* w-AlN, carbon-zirconium pair (C$_{\mathrm{N}}$–Zr$_{\mathrm{Al}}$), charge +1, spin 1/2, about C3v symmetry, nucleus: N with 4 Al at 1.89 to 1.90 Å, 2.94 Å from the atom with the most spin, mean of 3 alike: r2SCAN on HSE06 geometries (remark: the sign means little, as η is near 1) quadrupole coupling eQVzz/h of ¹⁴N 0.20 MHz